When the (100) surface plane of Rb2SiH5F in I4mm, #107 (5.7 Å thick) is calculated with HSEsol, the computed minimum direct energy gap is 3.540 eV.